DFT results

Q: What does SCAN give for PtHfO4 [I4_1md] (remark: doubtful: it includes the strain energy of another functional's geometry)?
A: The formation energy per atom is -2.27 eV per atom.

Task: estimate the DFT (r2SCAN) result for CoAu2CuIn2 [P3m1] (remark: doubtful: it includes the strain energy of another functional's geometry).
Answer: formation energy per atom 0.08 eV per atom

Q: What does hybrid DFT (HSE06) give for ordered Ba0.75Ca0.25Se [P4/mmm]?
A: The formation energy per atom is -2.23 eV per atom.

Q: What does MS-PBEl give for Mn2HfWO8 [Cmmm]?
A: The formation energy per atom is -2.24 eV per atom.

Task: estimate the DFT (PBEsol) result for Ta4C3P [R-3m].
Answer: formation energy per atom -0.66 eV per atom

Q: What does DFT (r2SCAN) give for Sn6CuPt3 [R-3m]?
A: The formation energy per atom is -0.39 eV per atom.

Q: What does hybrid DFT (HSE06) give for ordered Zn0.25Cd0.75S [I-42m]?
A: The formation energy per atom is -0.79 eV per atom.

Task: estimate the hybrid DFT (HSE06) result for Mn4FeAl5 [P4/mmm] (remark: doubtful: it includes the strain energy of another functional's geometry).
Answer: formation energy per atom 0.04 eV per atom

Q: What does hybrid DFT (HSE06) give for Pd4CuNiIn6 [I4/mmm]?
A: The formation energy per atom is -0.51 eV per atom.

Q: What does DFT (PBEsol) give for SnHgBa [P6_3/mmc]?
A: The formation energy per atom is -0.65 eV per atom.

Q: What does SCAN give for Ba2Y2O5 [C2/m] (remark: doubtful: it includes the strain energy of another functional's geometry)?
A: The formation energy per atom is -3.44 eV per atom.

Task: estimate the LAK result for Fr2TeCl6 [Fm-3m].
Answer: formation energy per atom -1.55 eV per atom

Q: What does hybrid DFT (HSE06) give for Ca3In2Ge4 [C2/m] (remark: doubtful: it includes the strain energy of another functional's geometry)?
A: The formation energy per atom is -0.42 eV per atom.

Task: estimate the r²SCAN-L result for TaTi2 [Cmmm] (remark: doubtful: it includes the strain energy of another functional's geometry).
Answer: formation energy per atom 0.12 eV per atom

Task: estimate the DFT-LDA result for CdGe2 [R-3m].
Answer: formation energy per atom 0.21 eV per atom

Task: estimate the hybrid DFT (HSE06) result for In2CuAg [P-6m2].
Answer: formation energy per atom 0.05 eV per atom

Task: estimate the OFR2 result for TaNbCo2Si4 [P-4m2].
Answer: formation energy per atom -0.25 eV per atom

Q: What does DFT (r2SCAN) give for PbSi3 [P-4m2]?
A: The formation energy per atom is 0.28 eV per atom.

Task: estimate the hybrid DFT (HSE06) result for GaIn6P7 [R3].
Answer: formation energy per atom -0.34 eV per atom

Task: estimate the hybrid DFT (HSE06) result for BaKSb [F-43m].
Answer: formation energy per atom -0.91 eV per atom

Q: What does DFT (PBEsol) give for Ni2Pt2CoRu3 [Pmmm]?
A: The formation energy per atom is 0.08 eV per atom.

Q: What does DFT (PBEsol) give for Sn2AgAu8 [C2/m]?
A: The formation energy per atom is -0.05 eV per atom.

Q: What does BLYP give for Ru2LaGe [Cmcm] (remark: doubtful: it includes the strain energy of another functional's geometry)?
A: The formation energy per atom is -0.40 eV per atom.

Task: estimate the DFT-LDA result for InGaTe2 [I222] (remark: doubtful: it includes the strain energy of another functional's geometry).
Answer: formation energy per atom -0.21 eV per atom

Q: What does DFT (r2SCAN) give for Hg3S2Se [R3m]?
A: The formation energy per atom is -0.23 eV per atom.

Task: estimate the PET-MAD-S 1.6 (machine-learned potential) result for ordered Ge0.25Sn0.75Te0.25Se0.75 [Amm2].
Answer: formation energy per atom -0.30 eV per atom

Q: What does RPA@r²SCAN give for InLiKAs [R3m]?
A: The formation energy per atom is -0.47 eV per atom.

Q: What does SevenNet-0+D3(BJ) (machine-learned potential) give for Ga4Al3As7 [C2] (C2 order with 48% unlike pairs)?
A: The formation energy per atom is -0.37 eV per atom.

Task: estimate the PET-OMat-S (machine-learned potential) result for CoTi4Se8 [C2/m].
Answer: formation energy per atom -1.02 eV per atom

Task: estimate the DFT (PBEsol) result for WCaO3 [P2_1/c].
Answer: formation energy per atom -2.24 eV per atom

Task: estimate the PET-OMat-S (machine-learned potential) result for TlAgS2 [Amm2].
Answer: formation energy per atom -0.11 eV per atom

Task: estimate the MACE-MPA-0 (machine-learned potential) result for SrMnAl6 [P4/mmm].
Answer: formation energy per atom -0.15 eV per atom